DFT results

We ran r2SCAN+rVV10 on an isolated W adatom on Ru(0001) with 25% Au in the top layer (remark: the slab's magnetism may be an artefact; the added element's arrangement is assumed) and found that its d_TS(ad–Ru), shortest, lowest-barrier hop is 2.15 Å, its height above the topmost atom of the clean surface at the saddle point of the lowest-barrier hop is 1.49 Å, its atoms-in-molecules (AIM) charge at the saddle point of the minimum-barrier hop is 0.60 e and its size of the adatom's Hirshfeld spin moment at the activated state of the easiest hop is 0.00 μB. We ran rev-vdW-DF2 on an isolated Nb adatom on the bare RuAl(110) surface and found that its d_TS(ad–Ru), shortest, lowest-barrier hop is 2.22 Å, its height above the topmost atom of the clean surface at the saddle point of the lowest-barrier hop is 1.77 Å, its atoms-in-molecules (AIM) charge at the saddle point of the minimum-barrier hop is 0.31 e and its size of the adatom's Hirshfeld spin moment at the activated state of the easiest hop is 0.00 μB.